First-principles data

HSE06 hybrid DFT run on diamond-cubic Ge (space group Fd-3m), vacancy of Ge next to interstitial H, at the measured lattice, charge -2, spin 1/2, about Cs symmetry (remark: probably depends on the cell's size; sensitive to the k-mesh) finished: total germanium spin population = 0.97 electrons, total hydrogen spin population = 0.03 electrons